PBEsol0 gives Mg4TeSe3 [Pm-3m] (remark: doubtful: it includes the strain energy of another functional's geometry) a ΔE_mix vs. Fm-3m MgSe and Fm-3m MgTe of 46.81 meV atom⁻¹.